formula  symmetry  case  method  remark  result  lab value
B19 TiPt  Pmma  +4.5% uniaxial strain along [001], other dimensions held  PBEsol  without LO-TO splitting  top zone-centre optical mode 242 cm-1  -
tetragonal zircon BiVO<sub>4</sub>  -  -  HISS  -  softest optical mode frequency at q = 0 (negative if unstable) 49.02 cm-1  -
AuSn  Cmcm  -  LDA (VWN)  doubtful: it includes the strain energy of another functional's geometry  ΔE relative to P63/mmc 41.96 meV per atom  -
Lu<sub>2</sub>Mn<sub>3</sub>NiSi<sub>4</sub>  C222, orthorhombic  -  LDA  doubtful: it includes the strain energy of another functional's geometry  E<sub>f</sub> -0.7 eV atom⁻¹  -
Ge11Sn5  P3m1  -  r2SCAN  -  ρ 5.435 g cm⁻³; nearest-neighbor distance averaged over all atoms 2.550 Å; a 4.197 Å; unit cell dimension c 27.90 Å; average distance from the Sn site to its 4 nearest neighbors 2.701 Å  -
Ga<sub>5</sub>P<sub>2</sub>As<sub>2</sub>Sb  R3m, rhombohedral  under biaxial strain of +1% in the (10-10) plane  GFN1-xTB (tight binding)  -  cell volume per atom 25 A^3/atom  -
Hf<sub>3</sub>TiCN<sub>3</sub>  Pmmm, orthorhombic  -  MACE-MPA-0 (machine-learned potential)  without LO-TO splitting  top zone-centre optical mode 583 cm-1  -
InB<sub>3</sub>Sb<sub>4</sub>  P-4m2, tetragonal  -  PBEsol  -  cell volume per atom 21 A^3/atom  -
MoS<sub>2</sub>  P-6m2, hexagonal  -  r2SCAN+rVV10  -  ρ 4.482 g cm⁻³; nearest-neighbor distance averaged over all atoms 2.403 Å; a 3.171 Å; unit cell dimension c 6.810 Å; average distance from the S site to its 3 nearest neighbors 2.403 Å  MoS2 (molybdenite, P63/mmc): density 5.06 g/cm³
Ba<sub>2</sub>AuCu  Fm-3m, cubic  -  vdW-DF2  doubtful: it includes the strain energy of another functional's geometry  E<sub>f</sub> -0.6 eV atom⁻¹  -
Ca<sub>4</sub>AuCu  I422, tetragonal  under biaxial strain of -2% in the (001) plane  r2SCAN  -  N(E) within ~0.2 eV of E<sub>F</sub> 0.657 states/eV per atom; E<sub>strain</sub> 5.715 meV per atom; ⟨σ<sub>∥</sub>⟩ (tension positive) -1.586 GPa  -
Ba<sub>2</sub>ZrPtO<sub>6</sub>  Fm-3m, cubic  -  PET-OMAD-S (machine-learned potential)  without LO-TO splitting  top zone-centre optical mode 756 cm-1  -